TiCl3/γ-TiAl(110) (Al-terminated) was studied in detailed balance with unit sticking on RPBE//rev-vdW-DF2 (remark: the same calculation in rev-vdW-DF2 missed its lab check on binding energies; may include the slab's own magnetism), where its log10 of the desorption rate constant in s⁻¹ (200 °C) equals -0.3, its log10 of the desorption rate constant in s⁻¹ (300 °C) equals 2.8 and its log10 of the desorption rate constant in s⁻¹ (400 °C) equals 4.9.

Within DFT (r2SCAN), an O atom (bonded to 1 In and 2 Zn; to 1 In and 3 Zn without the defect; 2.16 Å from the defect) at an O vacancy (charge +2; the missing O was bonded to 4 Zn; nearest metals Zn at 1.9 Å, Zn at 2.3 Å, Zn at 2.3 Å, Zn at 2.6 Å and Zn at 3.1 Å) in indium zinc oxide (amorphous, 1 In per 5 Zn) (remark: not checked against measurements; a learned potential made the glass; without the cell's charged background, about 0.2 eV higher per unit of positive charge; with the core hole its sign may differ) is found to have an initial-state O 1s binding-energy shift (relative to its element's mean in the defect-free film) of -0.17 eV and an initial-state O 1s binding-energy shift (relative to the same atom without the defect) of 0.28 eV.

Bis(ethylbenzene)molybdenum adsorbed on a full inhibitor layer of ethanol (bound by EtOH → C2H5O* + ½ H2; 5.9 per nm²), less one molecule per cell, on bare Mo(110) surface (1.54 nm² cell) was studied in transition-state theory on r²SCAN+rVV10 (remark: not checked against measurements; the reference layer relaxed to a lower form; with estimated vibrations), where its Arrhenius activation energy of molecular desorption (250 °C) equals 0.68 eV, its log10 of the prefactor of molecular desorption in s⁻¹ (250 °C) equals 18.4, its log10 of the rate constant of molecular desorption in s⁻¹ (150 °C) equals 10.3, its log10 of the rate constant of molecular desorption in s⁻¹ (250 °C) equals 11.8 and its log10 of the rate constant of molecular desorption in s⁻¹ (350 °C) equals 12.9.

Within transition-state theory on r²SCAN+rVV10 with PBEsol's prefactor, a Ru(0001) B step with a triangular microfacet, In at every third edge position and a single Ru adatom at it (remark: this method missed its lab check on barriers; the adatom is metastable, as it's lower once it enters or rearranges the surface; the program warned about an electronic state; functionals disagree on its spin; the slab's magnetism may be an artefact; the added element's arrangement is assumed) is found to have a rate per path of hopping on the terrace (25 °C) of 60 s⁻¹, a rate per path of hopping on the terrace (100 °C) of 8700 s⁻¹, a rate per path of hopping on the terrace (250 °C) of 2.5e+06 s⁻¹ and a rate per path of hopping on the terrace (400 °C) of 5.9e+07 s⁻¹.

A Zn atom (bonded to 4 O; 2.86 Å from the defect) at interstitial H (charge -1; as H on metal; nearest metals Zn at 1.6 Å, Zn at 1.7 Å, Zn at 2.5 Å, Zn at 2.9 Å and Zn at 3.1 Å) in amorphous InGaZnO4 of low density (5.53 g/cm³) was studied in DFT (r2SCAN) (remark: not checked against measurements; a learned potential made the glass; usually not the lowest form at this charge; includes a lasting rearrangement of the glass; without the cell's charged background, about 0.2 eV higher per unit of positive charge; with the core hole its sign may differ), where its initial-state Zn 1s binding-energy shift (relative to its element's mean in the defect-free film) equals -0.19 eV and its initial-state Zn 1s binding-energy shift (relative to the same atom without the defect) equals -0.41 eV.

Within r²SCAN on r²SCAN+rVV10 geometries, the reaction Si-O + H2O → Si-OH + H-O of one molecule with one Si-O bond in amorphous SiO2 (at one 1.63 Å bond picked as typical, with the attacked Si bonded to 4 O, and the leaving O to 2 Si at an angle of 142° to the bond) (remark: the same calculation in r2SCAN+rVV10 missed its lab check on reaction energies; a learned potential made the glass) is found to have a reaction energy (from the free gas and the empty glass, negative if favourable) of 0.52 eV.

Within ωB97M-V//ωB97X-D3(BJ), the ionizing collision of an electron with a free SiH2ClBr molecule producing SiHClBr + H⁺ + 2e (remark: not checked against measurements) is found to have a thermochemical threshold energy at 0 K of 17.31 eV.

Within r²SCAN+rVV10, the band of the O-H stretch of hydrogen-bonded OH bonded to two Al (one mode per cell) at the reacting site after the step O-H* + MoOCl4 → O-MoOCl3* + HCl on hydroxylated α-Al2O3(0001), with 15.3 bridging OH per nm² (1.4 nm² cell) (remark: the product may have lower forms) is found to have a mean length of the stretching bonds of 0.962 Å, a Cartesian force constant between the bond's two atoms (along the bond) of 47.2 eV/Å² and a hydrogen-bond length from H to O of 1.94 Å.